DFT results

bare TiN(100) surface, tricarbonyl(trimethylenemethane)ruthenium adsorbed on a full inhibitor layer of 2,2,6,6-tetramethyl-3,5-heptanedione (enol) (bound by Hthd → C11H19O2* + ½ H2; 1.7 per nm²), less one molecule per cell,, 1.78 nm² cell by transition-state theory on r²SCAN+rVV10 (remark: not checked against measurements; its electronic state is in doubt; with estimated vibrations) → Arrhenius activation energy for molecular desorption (250 °C) 1.51 eV, log10 of the prefactor of molecular desorption in s⁻¹ at 250 °C 19.7, log10 of the molecular desorption rate constant in s⁻¹ at 150 °C 1.6, log10 of the molecular desorption rate constant in s⁻¹ at 250 °C 5.1, log10 of the molecular desorption rate constant in s⁻¹ at 350 °C 7.4
amorphous SiO2 film surface with an areal OH density of 4.1/nm², MoCl5 adsorbed on a full inhibitor layer of phenol (bound by phenol + OH* → C6H5O* + H2O; 4.1 per nm²), less one molecule per cell,, 1.45 nm² cell by transition-state theory on HSE06-D3(BJ)//r²SCAN+rVV10 (remark: not checked against measurements; one patch of a glass that a learned potential made; the slab has a lower form; with estimated vibrations) → Arrhenius activation energy for molecular desorption (400 °C) 0.66 eV, log10 of the molecular desorption rate constant in s⁻¹ at 250 °C 10.1, log10 of the molecular desorption rate constant in s⁻¹ at 400 °C 11.6, log10 of the molecular desorption rate constant in s⁻¹ at 550 °C 12.5
monoclinic HfO2(001) (aminated, bridging NH2: 3.8 nm⁻², bridging OH: 3.8 nm⁻²), MoO2Cl2 adsorbed on a full inhibitor layer of aniline (bound by aniline + NH2* → C6H6N* + NH3; 3.8 per nm²), less one molecule per cell,, 1.06 nm² cell by transition-state theory on rev-vdW-DF2//r²SCAN+rVV10 (remark: not checked against measurements; the slab has a lower form; with estimated vibrations) → Arrhenius activation energy for molecular desorption (400 °C) 1.12 eV, log10 of the molecular desorption rate constant in s⁻¹ at 250 °C 7.8, log10 of the molecular desorption rate constant in s⁻¹ at 400 °C 10.2, log10 of the molecular desorption rate constant in s⁻¹ at 550 °C 11.7
Cu(110) (clean surface), tricarbonyl(trimethylenemethane)ruthenium adsorbed, 1.08 nm² cell by transition-state theory on rev-vdW-DF2//r²SCAN+rVV10 (remark: this method missed its lab check on desorption; the adsorbed molecule has a nearly broken bond) → Arrhenius activation energy for molecular desorption (250 °C) 2.09 eV, log10 of the molecular desorption rate constant in s⁻¹ at 150 °C -6.3, log10 of the molecular desorption rate constant in s⁻¹ at 250 °C -1.5, log10 of the molecular desorption rate constant in s⁻¹ at 350 °C 1.7, log10 of the molecular desorption rate constant in s⁻¹ at 450 °C 4.0
Ru(0001) (clean surface), tetrakis(dimethylamido)hafnium adsorbed on a full inhibitor layer of phenol (bound by phenol → C6H5O* + ½ H2; 2.5 per nm²), 1.57 nm² cell by transition-state theory on r²SCAN+rVV10 (remark: not checked against measurements; with estimated vibrations) → Arrhenius activation energy for molecular desorption (250 °C) 0.82 eV, log10 of the prefactor of molecular desorption in s⁻¹ at 250 °C 19.1, log10 of the molecular desorption rate constant in s⁻¹ at 150 °C 9.4, log10 of the molecular desorption rate constant in s⁻¹ at 250 °C 11.2, log10 of the molecular desorption rate constant in s⁻¹ at 350 °C 12.5
W(110) (clean surface), MoCl5 adsorbed on a full inhibitor layer of butanal (bound by butanal → C4H7O* + ½ H2; 4.0 per nm²), less one molecule per cell,, 1.48 nm² cell by transition-state theory on optB88-vdW//r²SCAN+rVV10 (remark: not checked against measurements; the inhibitors move aside, over an unknown barrier; with estimated vibrations) → Arrhenius activation energy for molecular desorption (400 °C) 3.89 eV, log10 of the molecular desorption rate constant in s⁻¹ at 250 °C -18.8, log10 of the molecular desorption rate constant in s⁻¹ at 400 °C -10.4, log10 of the molecular desorption rate constant in s⁻¹ at 550 °C -5.1
amorphous Si3N4 with 4.3 NH2 and 4.3 NH per nm², Si(NCO)4 adsorbed, 1.16 nm² cell by transition-state theory on rev-vdW-DF2//r²SCAN+rVV10 (remark: not checked against measurements; one patch of a glass that a learned potential made; the slab has a lower form) → Arrhenius activation energy for molecular desorption (250 °C) 0.71 eV, log10 of the molecular desorption rate constant in s⁻¹ at 150 °C 11.0, log10 of the molecular desorption rate constant in s⁻¹ at 250 °C 12.6
Mo(110) (clean surface), MoF6 adsorbed on a full inhibitor layer of ethanol (bound by EtOH → C2H5O* + ½ H2; 5.9 per nm²), less one molecule per cell,, 1.54 nm² cell by transition-state theory on r²SCAN+rVV10 (remark: not checked against measurements; the inhibitors move aside, over an unknown barrier; the reference layer relaxed to a lower form; with estimated vibrations) → Arrhenius activation energy for molecular desorption (400 °C) 4.03 eV, log10 of the prefactor of molecular desorption in s⁻¹ at 400 °C 16.2, log10 of the molecular desorption rate constant in s⁻¹ at 250 °C -22.7, log10 of the molecular desorption rate constant in s⁻¹ at 400 °C -14.0, log10 of the molecular desorption rate constant in s⁻¹ at 550 °C -8.5
clean (010) surface of orthorhombic NiSi (Pnma, b < a and b < c), bis(ethylcyclopentadienyl)ruthenium adsorbed, 1.13 nm² cell by transition-state theory on rev-vdW-DF2//r²SCAN+rVV10 (remark: not checked against measurements; crowded by its periodic images; the adsorbed molecule has a nearly broken bond; the slab has a lower form) → Arrhenius activation energy for molecular desorption (250 °C) 1.93 eV, log10 of the molecular desorption rate constant in s⁻¹ at 150 °C -4.4, log10 of the molecular desorption rate constant in s⁻¹ at 250 °C 0.0, log10 of the molecular desorption rate constant in s⁻¹ at 350 °C 3.0, log10 of the molecular desorption rate constant in s⁻¹ at 450 °C 5.1
amorphous MoO3 with 4.1 OH per nm² (a model of molybdenum's native oxide), (1-ethyl-1,4-cyclohexadiene)(ethylbenzene)ruthenium adsorbed, 1.46 nm² cell by transition-state theory on r²SCAN+rVV10 (remark: not checked against measurements; one patch of a glass that a learned potential made) → Arrhenius activation energy for molecular desorption (250 °C) 2.13 eV, log10 of the prefactor of molecular desorption in s⁻¹ at 250 °C 18.9, log10 of the molecular desorption rate constant in s⁻¹ at 150 °C -6.5, log10 of the molecular desorption rate constant in s⁻¹ at 250 °C -1.6, log10 of the molecular desorption rate constant in s⁻¹ at 350 °C 1.7, log10 of the molecular desorption rate constant in s⁻¹ at 450 °C 4.0
amorphous Al2O3 film surface with an areal OH density of 7.2/nm², diethylzinc adsorbed on a full inhibitor layer of (dimethylamino)trimethylsilane (bound by SiMe3(NMe2) + H* → SiC3H9* + C2H7N; 2.7 per nm²), 1.11 nm² cell by transition-state theory on r²SCAN+rVV10 (remark: not checked against measurements; one patch of a glass that a learned potential made; the slab has a lower form; with estimated vibrations) → Arrhenius activation energy for molecular desorption (250 °C) 0.63 eV, log10 of the prefactor of molecular desorption in s⁻¹ at 250 °C 17.0, log10 of the molecular desorption rate constant in s⁻¹ at 150 °C 9.4, log10 of the molecular desorption rate constant in s⁻¹ at 250 °C 10.9, log10 of the molecular desorption rate constant in s⁻¹ at 350 °C 11.9
Si(100)-(2×1) with one Si–OH and one Si–H per dimer and all Si–OH sites along the same edge of the row, HfCl4 adsorbed on a full inhibitor layer of (dimethylamino)trimethylsilane (bound by SiMe3(NMe2) + H* → SiC3H9* + C2H7N; 3.4 per nm²), less one molecule per cell,, 1.18 nm² cell by transition-state theory on optB88-vdW//r²SCAN+rVV10 (remark: not checked against measurements; with estimated vibrations) → Arrhenius activation energy for molecular desorption (250 °C) 1.07 eV, log10 of the molecular desorption rate constant in s⁻¹ at 150 °C 5.4, log10 of the molecular desorption rate constant in s⁻¹ at 250 °C 7.9, log10 of the molecular desorption rate constant in s⁻¹ at 350 °C 9.5
bare WC(0001), W-terminated, MoO2Cl2 adsorbed on a full inhibitor layer of aniline (bound by aniline → C6H6N* + ½ H2; 3.4 per nm²), less one molecule per cell,, 0.88 nm² cell by transition-state theory on r²SCAN+rVV10 (remark: not checked against measurements; the layer has a lower form; with estimated vibrations) → Arrhenius activation energy for molecular desorption (400 °C) 4.55 eV, log10 of the prefactor of molecular desorption in s⁻¹ at 400 °C 18.4, log10 of the molecular desorption rate constant in s⁻¹ at 250 °C -25.5, log10 of the molecular desorption rate constant in s⁻¹ at 400 °C -15.7, log10 of the molecular desorption rate constant in s⁻¹ at 550 °C -9.5
Co(0001) precovered with one monolayer of H in threefold fcc hollows, MoF6 adsorbed, 0.84 nm² cell by transition-state theory on optB88-vdW//r²SCAN+rVV10 (remark: not checked against measurements; another reaction may be faster; crowded by its periodic images; the adsorbed molecule is an ion) → Arrhenius activation energy for molecular desorption (250 °C) 0.54 eV, log10 of the molecular desorption rate constant in s⁻¹ at 150 °C 7.8, log10 of the molecular desorption rate constant in s⁻¹ at 250 °C 9.1, log10 of the molecular desorption rate constant in s⁻¹ at 350 °C 9.9, log10 of the molecular desorption rate constant in s⁻¹ at 450 °C 10.5